Relaxed structures from a DFT study of interstitial O near the interface of orthorhombic Hf0.5Zr0.5O2(100) on amorphous SiO2

They can include metastable forms and reference structures, such as a clean host or a free molecule. Learned potentials proposed many of the starting structures, and made any amorphous part.

A periodic cell (Hf25O175Si37Zr25, charge -2), relaxed in r2SCAN:
262
Lattice="11.3069 0 0 0.0483 11.343 0 0 0 25.8547" pbc="T T T"
O 2.956 5.927 0.026
O 8.513 5.899 0.013
O 6.776 0.982 0.146
O 4.981 7.568 0.129
O 9.347 1.81 0.221
O 7.28 8.838 0.208
O 5.049 4.203 0.284
O 0.111 6.359 0.349
O 2.423 10.742 0.497
Zr 9.205 4.063 0.815
Zr 11.286 8.388 1.097
Hf 3.532 9.098 1.066
Zr 2.444 1.604 1.208
Hf 1.407 5.002 1.211
Hf 6.001 2.846 1.268
Zr 4.689 5.834 1.285
Zr 6.775 10.636 1.327
Hf 10.434 0.492 1.351
Hf 8.225 7.396 1.394
O 1.862 7.882 1.539
O 4.41 1.769 1.75
O 8.783 10.684 1.733
O 10.999 3.816 1.762
O 6.603 6.259 1.889
O 0.703 1.087 2.428
O 7.668 3.363 2.414
O 5.146 10.165 2.423
O 3.036 5.514 2.493
O 9.886 7.919 2.543
O 2.044 3.28 2.597
O 8.882 5.642 2.618
O 4.326 7.691 2.585
O 11.094 10.122 2.589
O 6.569 1.002 2.732
O 5.25 4.202 2.939
O 7.408 8.803 2.911
O 2.844 0.516 3.025
O 9.724 1.645 3.024
O 0.678 6.101 3.042
O 2.716 9.487 3.058
Zr 2.396 7.441 3.542
Zr 0.18 2.835 3.587
Zr 7.073 5.16 3.634
Zr 4.702 0.686 3.653
Zr 9.309 9.727 3.676
Hf 1.37 10.765 3.84
Hf 5.592 8.648 3.936
Hf 7.971 1.851 4.003
Hf 3.436 4.144 4.043
Hf 10.279 6.327 4.029
O 10.279 4.234 4.507
O 5.875 6.611 4.519
O 0.988 8.591 4.496
O 8.139 11.118 4.537
O 3.785 2.213 4.695
O 0.524 1.344 5.039
O 7.282 3.583 5.048
O 5.054 10.428 5.024
O 2.767 5.889 5.076
O 9.5 8.135 5.058
O 10.745 10.421 5.222
O 1.691 3.601 5.254
O 8.453 5.85 5.259
O 3.936 8.158 5.252
O 6.239 1.322 5.353
O 4.737 4.397 5.739
O 6.916 8.854 5.682
O 2.466 11.084 5.662
O 9.187 2.044 5.752
O 0.061 6.475 5.821
Zr 2.3 1.834 6.238
Zr 9.103 4.108 6.295
Zr 4.584 6.429 6.259
Zr 0.04 8.638 6.273
Zr 6.879 10.906 6.277
Hf 10.413 0.656 6.55
Hf 5.812 2.919 6.627
Hf 1.357 5.17 6.64
Hf 8.093 7.464 6.577
Hf 3.66 9.738 6.6
O 1.921 8.591 7.11
O 4.125 1.771 7.244
O 10.952 3.993 7.175
O 6.42 6.304 7.154
O 8.7 10.877 7.172
O 0.837 1.159 7.607
O 7.59 3.471 7.707
O 3.137 5.711 7.689
O 9.852 7.996 7.661
O 5.404 10.288 7.672
O 11.04 10.255 7.816
O 1.995 3.431 7.949
O 8.771 5.718 7.865
O 4.276 8.04 7.874
O 6.533 1.195 8.002
O 7.501 8.64 8.338
O 9.763 1.801 8.432
O 5.227 3.996 8.433
O 0.751 6.304 8.373
O 3.06 10.851 8.378
Zr 0.17 2.928 8.943
Zr 6.929 5.263 8.906
Zr 2.496 7.478 8.861
Zr 9.218 9.794 8.874
Zr 4.75 0.69 8.965
Hf 1.212 10.88 9.128
Hf 10.199 6.473 9.175
Hf 7.932 1.978 9.334
Hf 3.413 4.094 9.337
Hf 5.693 8.764 9.29
O 1.203 8.817 9.649
O 5.693 6.667 9.705
O 10.304 4.407 9.832
O 3.536 2.023 10.018
O 8.288 11.329 9.994
O 0.638 1.259 10.117
O 9.6 8.21 10.247
O 2.73 5.877 10.268
O 5.146 10.508 10.284
O 7.299 3.749 10.423
O 8.403 6.032 10.418
O 10.713 10.437 10.363
O 1.594 3.6 10.643
O 3.883 8.259 10.57
O 6.188 1.506 10.657
O 11.306 6.605 11.03
O 7.014 9 10.97
O 4.66 4.348 11.068
O 2.263 10.883 11.132
O 9.163 2.262 11.162
Zr 0.139 8.725 11.44
Zr 2.182 1.603 11.513
Zr 9.045 4.333 11.496
Zr 4.463 6.456 11.455
Hf 9.984 0.468 11.665
Zr 6.743 11.014 11.695
Hf 1.235 5.326 11.848
Hf 8.241 7.613 11.839
Hf 5.908 3.095 12.109
O 6.397 6.424 12.177
O 1.826 8.291 12.313
Hf 3.361 9.561 12.299
O 10.87 4.053 12.523
O 0.264 1.534 12.62
O 8.47 11.167 12.62
O 3.003 5.869 12.849
O 9.897 8.239 12.894
O 3.463 1.04 12.993
O 8.791 5.862 13.018
O 10.981 10.393 12.955
O 5.166 10.436 13.115
O 6.079 1.322 13.171
O 7.451 3.859 13.249
O 4.626 7.792 13.209
O 1.904 3.328 13.275
Si 0.289 2.929 13.405
O 4.542 3.475 13.601
Si 6.119 7.292 13.586
O 7.303 8.34 13.555
Si 4.785 0.551 13.803
O 0.791 5.908 13.789
Si 10.343 9.338 14.019
Si 7.82 5.202 14.158
O 2.713 9.917 14.188
Si 2.27 6.179 14.332
Si 3.165 3.563 14.392
O 6.503 6.078 14.642
O 0.305 8.783 14.842
O 11.074 2.751 14.875
O 9.208 9.64 15.139
O 2.885 4.94 15.188
O 2.526 7.494 15.216
Si 1.879 8.987 15.189
O 4.737 0.7 15.438
O 2.857 2.408 15.497
O 8.697 5.001 15.506
O 0.354 0.326 15.984
Si 11.084 1.815 16.184
Si 4.085 1.865 16.392
O 9.527 7.372 16.471
O 9.522 1.664 16.567
O 5.074 3.159 16.56
Si 9.224 8.966 16.624
Si 9.415 5.782 16.743
O 1.789 9.603 16.715
O 10.817 5.035 17.078
Si 0.543 10.536 17.164
O 0.578 2.656 17.309
O 7.497 3.065 17.415
O 7.793 9.16 17.414
O 10.449 9.715 17.403
Si 6.029 3.589 17.79
O 3.64 1.453 17.906
Si 8.742 2.179 17.878
Si 11.126 3.826 18.131
O 6.086 5.177 18.138
O 8.633 5.564 18.127
O 0.768 0.045 18.522
O 8.211 0.877 18.652
O 9.783 3.101 18.727
Si 7.096 8.916 18.884
Si 7.327 5.808 19.011
O 5.519 2.79 19.096
O 5.484 9.074 19.158
O 0.748 4.323 19.326
O 7.331 7.382 19.289
Si 4.22 1.87 19.389
O 1.42 6.863 19.692
O 7.822 9.936 19.904
Si 8.501 0.028 19.991
O 0.648 9.347 19.968
Si 0.359 10.922 20.009
O 4.702 0.529 20.126
O 10.106 11.161 20.218
O 7.416 5.03 20.413
Si 1.217 5.413 20.397
O 3.283 2.633 20.483
O 3.137 8.74 20.459
Si 1.606 8.219 20.566
Si 4.747 8.804 20.605
O 2.629 5.035 21.053
O 1.055 0.367 21.185
O 7.968 0.906 21.204
O 5.281 7.444 21.299
O 5.072 4.284 21.362
Si 3.551 3.838 21.592
O 0.145 5.551 21.599
Si 4.72 0.168 21.715
Si 6.598 4.589 21.739
O 5.149 9.95 21.68
O 1.033 7.956 22.058
O 7.303 3.253 22.285
O 3.313 0.4 22.4
Si 7.275 1.654 22.423
O 5.766 1.092 22.523
Si 1.739 0.596 22.632
O 6.569 5.787 22.826
Si 0.415 6.627 22.798
Si 5.504 7.015 22.857
O 1.391 2.046 23.249
O 3.336 3.572 23.174
O 4.095 6.626 23.514
O 10.36 6.793 23.627
O 8.123 1.292 23.746
O 6.168 8.237 23.703
O 1.338 10.804 23.7
O 1.593 6.191 23.788
Si 2.454 2.763 24.319
Si 2.851 6.88 24.561
O 2.694 8.413 25.028
O 3.25 1.617 25.114
O 10.229 4.56 25.052
Si 10.052 6.246 25.159
Si 5.893 8.659 25.227
Si 7.959 1.807 25.251
Si 1.186 10.963 25.291
O 7.471 3.313 25.554
O 1.833 3.549 25.632
O 5.178 10.041 25.673
O 0.625 1.078 25.791
O 9.701 7.884 25.797
O 11.216 10.101 25.829

A periodic cell (Hf25O175Si37Zr25, charge -1, net moment 1 μB), relaxed in r2SCAN:
262
Lattice="11.3069 0 0 0.0483 11.343 0 0 0 25.8547" pbc="T T T"
O 8.535 5.914 0.007
O 2.951 5.954 0.05
O 11.219 10.134 0.005
O 4.989 7.584 0.129
O 6.757 1.01 0.15
O 9.334 1.825 0.231
O 7.292 8.843 0.209
O 5.034 4.212 0.302
O 0.149 6.403 0.377
O 2.453 10.78 0.402
Zr 9.206 4.076 0.82
Hf 3.539 9.117 0.97
Zr 11.283 8.424 1.127
Zr 2.46 1.605 1.175
Hf 1.409 4.992 1.208
Hf 5.995 2.85 1.28
Zr 4.691 5.846 1.291
Zr 6.775 10.65 1.308
Hf 10.43 0.513 1.357
Hf 8.235 7.398 1.394
O 1.875 7.947 1.613
O 8.768 10.704 1.727
O 4.396 1.765 1.785
O 11.003 3.828 1.78
O 6.598 6.278 1.897
O 0.729 1.085 2.429
O 7.666 3.37 2.422
O 5.162 10.169 2.426
O 3.042 5.513 2.5
O 2.053 3.269 2.589
O 8.884 5.64 2.611
O 4.273 7.752 2.591
O 9.889 7.918 2.553
O 11.04 10.15 2.62
O 6.581 1.016 2.73
O 2.601 9.671 2.836
O 5.256 4.196 2.946
O 7.419 8.795 2.912
O 9.738 1.659 3.03
O 2.868 0.391 3.056
O 0.701 6.115 3.065
Zr 0.19 2.85 3.591
Zr 7.078 5.159 3.638
Zr 2.422 7.405 3.586
Zr 4.757 0.682 3.681
Zr 9.271 9.724 3.686
Hf 5.612 8.643 3.936
Hf 1.257 10.832 3.91
Hf 7.983 1.863 4.008
Hf 3.442 4.122 4.038
Hf 10.28 6.321 4.03
O 10.288 4.241 4.514
O 5.856 6.608 4.506
O 1.079 8.671 4.487
O 8.128 11.132 4.54
O 3.736 2.172 4.65
O 0.523 1.328 5.025
O 5.052 10.414 5.025
O 7.287 3.587 5.057
O 2.774 5.874 5.067
O 9.522 8.131 5.057
O 3.913 8.161 5.222
O 10.735 10.421 5.237
O 6.224 1.326 5.345
O 1.689 3.592 5.256
O 8.458 5.854 5.253
O 4.727 4.372 5.736
O 6.931 8.855 5.671
O 2.45 11.076 5.679
O 9.19 2.048 5.754
O 0.102 6.504 5.796
Zr 2.306 1.83 6.261
Zr 9.102 4.114 6.307
Zr 4.586 6.422 6.261
Zr 0.051 8.641 6.276
Zr 6.876 10.909 6.292
Hf 10.395 0.66 6.581
Hf 5.829 2.925 6.65
Hf 1.357 5.164 6.649
Hf 8.101 7.463 6.586
Hf 3.651 9.734 6.608
O 6.423 6.291 7.139
O 1.923 8.585 7.112
O 4.132 1.77 7.229
O 10.952 4 7.177
O 8.698 10.873 7.173
O 0.833 1.159 7.604
O 7.602 3.469 7.716
O 3.139 5.706 7.678
O 9.866 7.991 7.655
O 5.403 10.283 7.67
O 11.04 10.25 7.821
O 8.772 5.721 7.861
O 4.28 8.03 7.856
O 6.536 1.194 7.995
O 1.996 3.425 7.951
O 7.504 8.63 8.328
O 9.765 1.794 8.428
O 5.231 3.99 8.432
O 0.754 6.295 8.369
O 3.06 10.852 8.375
Zr 6.934 5.261 8.918
Zr 2.502 7.47 8.868
Zr 9.22 9.783 8.886
Zr 4.753 0.685 8.972
Zr 0.174 2.925 8.954
Hf 1.214 10.869 9.138
Hf 10.206 6.465 9.182
Hf 7.934 1.971 9.348
Hf 3.417 4.083 9.349
Hf 5.695 8.756 9.293
O 1.204 8.808 9.646
O 5.692 6.661 9.695
O 10.303 4.399 9.83
O 3.535 2.014 10.013
O 8.288 11.321 9.986
O 0.636 1.253 10.117
O 9.603 8.201 10.243
O 2.731 5.868 10.264
O 5.146 10.503 10.28
O 7.3 3.743 10.423
O 8.406 6.025 10.416
O 10.714 10.428 10.367
O 1.596 3.591 10.642
O 3.885 8.251 10.553
O 6.189 1.498 10.653
O 11.308 6.595 11.03
O 7.019 8.994 10.955
O 4.662 4.343 11.065
O 2.259 10.874 11.129
O 9.165 2.253 11.159
Zr 0.144 8.715 11.447
Zr 2.181 1.593 11.522
Zr 9.043 4.327 11.504
Zr 4.459 6.451 11.456
Hf 9.992 0.458 11.673
Zr 6.744 11.005 11.7
Hf 8.243 7.608 11.842
Hf 1.234 5.316 11.857
Hf 5.905 3.088 12.119
O 6.394 6.424 12.169
O 1.837 8.276 12.301
Hf 3.364 9.556 12.306
O 10.87 4.043 12.525
O 0.267 1.526 12.62
O 8.472 11.157 12.615
O 3.007 5.856 12.849
O 9.899 8.233 12.892
O 3.468 1.022 12.986
O 8.787 5.858 13.015
O 10.985 10.382 12.956
O 5.173 10.427 13.115
O 6.082 1.313 13.168
O 7.449 3.856 13.246
O 4.623 7.793 13.197
O 1.901 3.318 13.277
Si 0.286 2.919 13.414
O 7.299 8.342 13.544
O 4.537 3.462 13.597
Si 6.116 7.291 13.581
Si 4.789 0.541 13.807
O 0.796 5.899 13.79
Si 10.347 9.328 14.024
Si 7.817 5.199 14.16
O 2.712 9.908 14.182
Si 2.276 6.168 14.336
Si 3.163 3.549 14.398
O 6.499 6.077 14.634
O 0.312 8.764 14.833
O 11.061 2.734 14.878
O 9.213 9.632 15.14
O 2.888 4.927 15.191
O 2.539 7.485 15.211
Si 1.884 8.975 15.188
O 4.738 0.692 15.438
O 2.853 2.39 15.495
O 8.695 4.997 15.502
O 0.353 0.314 15.983
Si 11.075 1.798 16.192
Si 4.081 1.854 16.396
O 9.532 7.365 16.462
O 9.515 1.639 16.578
O 5.063 3.154 16.559
Si 9.229 8.958 16.627
Si 9.415 5.776 16.74
O 1.796 9.59 16.71
O 10.813 5.023 17.071
Si 0.551 10.523 17.162
O 0.568 2.643 17.313
O 7.49 3.065 17.397
O 7.799 9.153 17.416
O 10.459 9.701 17.404
Si 6.023 3.584 17.786
O 3.637 1.441 17.909
Si 8.726 2.174 17.877
Si 11.114 3.818 18.13
O 6.08 5.171 18.139
O 8.629 5.564 18.12
O 0.794 0.024 18.518
O 8.168 0.889 18.662
O 9.768 3.096 18.724
Si 7.1 8.911 18.886
Si 7.324 5.803 19.006
O 5.518 2.779 19.092
O 5.489 9.08 19.16
O 0.731 4.323 19.326
O 7.324 7.376 19.292
Si 4.217 1.865 19.389
O 1.391 6.873 19.691
O 7.833 9.929 19.905
Si 8.491 0.031 19.988
O 0.626 9.358 20.023
Si 0.356 10.936 20.004
O 4.688 0.526 20.137
O 10.105 11.198 20.182
O 7.423 5.023 20.407
Si 1.201 5.418 20.389
O 3.132 8.739 20.438
O 3.278 2.636 20.481
Si 1.602 8.222 20.571
Si 4.74 8.803 20.598
O 2.617 5.046 21.043
O 1.046 0.411 21.167
O 7.965 0.883 21.224
O 5.066 4.3 21.338
O 5.268 7.44 21.297
Si 3.548 3.852 21.572
O 0.137 5.55 21.603
Si 4.706 0.16 21.723
Si 6.594 4.583 21.724
O 5.131 9.942 21.688
O 1.074 7.938 22.079
O 7.282 3.243 22.279
O 3.298 0.389 22.417
Si 7.261 1.645 22.424
O 5.754 1.079 22.535
Si 1.724 0.616 22.614
O 6.564 5.776 22.82
Si 0.427 6.617 22.8
Si 5.507 7.007 22.846
O 3.345 3.596 23.163
O 1.401 2.064 23.255
O 4.102 6.632 23.527
O 10.384 6.805 23.646
O 6.188 8.222 23.695
O 1.277 10.83 23.675
O 8.111 1.306 23.756
O 1.596 6.155 23.798
Si 2.47 2.788 24.304
Si 2.846 6.865 24.554
O 2.669 8.4 25.027
O 3.278 1.659 25.115
O 10.284 4.585 25.098
Si 10.088 6.269 25.178
Si 5.919 8.655 25.211
Si 7.948 1.829 25.254
Si 1.164 10.996 25.265
O 7.467 3.337 25.569
O 1.847 3.557 25.634
O 5.196 10.043 25.64
O 0.618 1.107 25.791
O 9.722 7.904 25.814

A periodic cell (Hf25O175Si37Zr25), relaxed in r2SCAN:
262
Lattice="11.3069 0 0 0.0483 11.343 0 0 0 25.8547" pbc="T T T"
O 2.897 5.904 0.096
O 4.93 7.58 0.113
O 6.705 1.079 0.19
O 9.31 1.852 0.258
O 0.35 6.764 0.299
O 7.271 8.83 0.259
O 4.951 4.16 0.367
Hf 3.38 9.161 0.61
Zr 9.131 4.116 0.939
Hf 1.12 4.944 0.934
Zr 2.488 1.739 1.042
Zr 11.253 8.63 1.133
Zr 4.668 5.847 1.283
Zr 6.815 10.691 1.288
Hf 10.467 0.624 1.448
Hf 5.959 2.839 1.372
Hf 8.252 7.39 1.395
O 10.929 3.691 1.832
O 6.612 6.226 1.838
O 1.84 8.402 1.755
O 8.77 10.764 1.766
O 2.866 10.932 1.8
O 4.316 1.737 1.912
O 7.722 3.405 2.436
O 0.904 1.131 2.541
O 2.057 3.412 2.454
O 9.927 7.959 2.535
O 3.204 5.643 2.634
O 8.919 5.652 2.582
O 4.176 8.045 2.579
O 5.447 10.272 2.601
O 11.024 10.255 2.668
O 6.583 1.158 2.754
O 0.712 6.132 2.943
O 5.303 4.124 2.998
O 7.492 8.661 2.964
O 9.794 1.658 3.118
O 3.053 10.918 3.251
Zr 0.279 2.913 3.629
Zr 2.46 7.409 3.553
Zr 4.818 0.683 3.741
Zr 7.075 5.187 3.659
Zr 9.224 9.723 3.712
Hf 8.012 1.892 4.043
Hf 3.439 4.144 4.021
Hf 10.331 6.34 4.004
Hf 5.617 8.679 3.954
Hf 1.129 10.956 4.056
O 3.554 2.078 4.535
O 10.318 4.277 4.521
O 5.816 6.598 4.454
O 1.234 8.838 4.463
O 8.092 11.154 4.543
O 9.582 8.138 5.047
O 0.477 1.358 5.085
O 7.303 3.62 5.073
O 2.764 5.886 5.104
O 5.047 10.428 5.117
O 1.689 3.614 5.238
O 8.477 5.888 5.226
O 3.939 8.161 5.234
O 6.198 1.357 5.347
O 10.71 10.439 5.28
O 4.698 4.325 5.726
O 0.18 6.56 5.733
O 6.973 8.877 5.674
O 2.43 11.123 5.732
O 9.168 2.068 5.803
Zr 2.327 1.857 6.306
Zr 9.117 4.148 6.318
Zr 4.58 6.418 6.268
Zr 0.085 8.661 6.269
Zr 6.869 10.929 6.328
Hf 8.126 7.479 6.589
Hf 3.653 9.744 6.631
Hf 10.37 0.692 6.658
Hf 5.86 2.953 6.687
Hf 1.381 5.189 6.659
O 6.436 6.28 7.107
O 1.934 8.59 7.12
O 4.154 1.783 7.214
O 10.965 4.021 7.176
O 8.694 10.88 7.196
O 0.84 1.178 7.631
O 9.899 8.001 7.643
O 7.63 3.487 7.738
O 3.159 5.71 7.695
O 5.42 10.282 7.705
O 11.049 10.259 7.836
O 2.011 3.441 7.949
O 8.789 5.742 7.852
O 4.289 8.037 7.857
O 6.543 1.209 7.996
O 7.519 8.609 8.334
O 5.243 4.001 8.438
O 0.764 6.307 8.354
O 3.072 10.864 8.388
O 9.777 1.798 8.451
Zr 6.95 5.277 8.926
Zr 2.519 7.477 8.887
Zr 9.229 9.777 8.905
Zr 4.764 0.687 8.994
Zr 0.196 2.937 8.972
Hf 10.222 6.468 9.189
Hf 1.223 10.875 9.158
Hf 5.705 8.757 9.308
Hf 7.94 1.978 9.373
Hf 3.43 4.089 9.37
O 1.213 8.809 9.649
O 5.692 6.658 9.69
O 10.31 4.402 9.832
O 3.538 2.015 10.018
O 8.297 11.323 9.994
O 0.639 1.26 10.13
O 9.617 8.197 10.243
O 2.731 5.872 10.272
O 5.149 10.508 10.297
O 7.301 3.75 10.424
O 8.415 6.027 10.413
O 10.722 10.426 10.377
O 1.607 3.592 10.649
O 3.897 8.254 10.554
O 6.196 1.497 10.656
O 11.32 6.591 11.031
O 7.035 8.997 10.952
O 4.664 4.345 11.072
O 2.251 10.871 11.137
O 9.164 2.252 11.169
Zr 2.182 1.588 11.541
Zr 9.044 4.325 11.511
Zr 4.455 6.454 11.47
Zr 0.157 8.713 11.458
Hf 9.994 0.452 11.685
Zr 6.75 11.001 11.716
Hf 8.248 7.604 11.849
Hf 1.234 5.31 11.877
Hf 5.898 3.079 12.129
O 6.393 6.429 12.165
O 1.852 8.264 12.298
Hf 3.367 9.562 12.328
O 10.87 4.032 12.534
O 0.27 1.515 12.621
O 8.476 11.155 12.627
O 3.014 5.838 12.862
O 9.907 8.219 12.888
O 3.47 0.983 12.99
O 8.782 5.849 13.015
O 10.986 10.368 12.962
O 5.189 10.408 13.127
O 6.078 1.301 13.172
O 7.441 3.849 13.233
O 4.624 7.79 13.202
O 1.891 3.294 13.302
Si 0.273 2.901 13.43
O 7.303 8.34 13.541
O 4.525 3.436 13.599
Si 6.118 7.291 13.584
Si 4.795 0.519 13.82
O 0.803 5.884 13.804
Si 10.349 9.31 14.03
Si 7.807 5.184 14.156
O 2.713 9.89 14.197
Si 3.16 3.522 14.418
Si 2.284 6.145 14.353
O 6.498 6.072 14.631
O 0.318 8.738 14.826
O 11.005 2.678 14.874
O 9.208 9.604 15.137
O 2.89 4.902 15.206
O 2.551 7.465 15.219
Si 1.886 8.948 15.199
O 4.737 0.654 15.447
O 2.859 2.359 15.508
O 8.683 4.939 15.485
O 0.327 0.25 15.95
Si 11.059 1.737 16.188
Si 4.078 1.808 16.414
O 9.515 7.313 16.409
O 9.518 1.552 16.63
O 5.074 3.091 16.596
Si 9.204 8.899 16.612
Si 9.417 5.728 16.708
O 1.78 9.553 16.721
O 10.819 4.978 17.024
Si 0.508 10.465 17.139
O 0.578 2.597 17.28
O 7.514 2.998 17.428
O 7.776 9.08 17.404
O 10.436 9.621 17.402
Si 6.043 3.486 17.829
O 3.617 1.384 17.919
Si 8.754 2.123 17.929
Si 11.14 3.786 18.092
O 8.64 5.523 18.091
O 6.088 5.068 18.197
O 0.752 11.328 18.483
O 9.81 3.072 18.728
O 8.196 0.873 18.766
Si 7.114 8.844 18.893
Si 7.352 5.733 19.005
O 5.554 2.626 19.113
O 5.518 9.055 19.216
O 0.78 4.329 19.255
O 7.306 7.303 19.287
Si 4.193 1.795 19.403
O 1.334 6.909 19.686
O 7.909 9.831 19.89
Si 0.346 10.982 20.006
Si 8.535 11.303 20.062
O 4.528 0.448 20.204
O 0.694 9.433 20.19
Si 1.196 5.425 20.336
O 10.102 11.195 20.307
O 7.528 4.962 20.407
O 3.298 2.662 20.457
O 3.166 8.662 20.461
Si 1.623 8.211 20.621
Si 4.766 8.757 20.646
O 1.084 0.639 20.989
O 2.619 5.08 21.004
O 5.098 4.391 21.208
O 7.835 0.695 21.317
O 5.302 7.398 21.346
Si 3.599 3.906 21.49
O 0.124 5.493 21.556
Si 6.625 4.543 21.677
Si 4.578 0.086 21.791
O 5.11 9.896 21.753
O 1.142 7.834 22.128
O 7.198 3.148 22.222
O 3.143 0.202 22.493
Si 1.606 0.694 22.506
Si 7.141 1.561 22.451
O 5.611 1.05 22.586
O 6.632 5.701 22.814
Si 0.467 6.5 22.786
Si 5.556 6.915 22.872
O 3.489 3.618 23.091
O 1.485 2.152 23.191
O 0.741 11.074 23.452
O 4.175 6.441 23.557
O 1.63 5.914 23.744
O 10.444 6.713 23.666
O 6.21 8.137 23.74
O 8.012 1.321 23.8
Si 2.599 2.816 24.203
Si 2.861 6.664 24.5
O 2.625 8.211 24.842
O 3.398 1.716 25.074
Si 0.911 11.087 25.055
Si 5.922 8.623 25.235
Si 7.913 1.877 25.288
Si 10.219 6.409 25.257
O 1.895 3.528 25.527
O 10.709 4.763 25.51
O 2.349 10.585 25.496
O 7.47 3.397 25.626
O 5.209 10.036 25.631
O 8.664 5.879 25.811
O 9.688 7.963 25.815
O 11.005 10.307 25.834
O 0.643 1.161 25.851
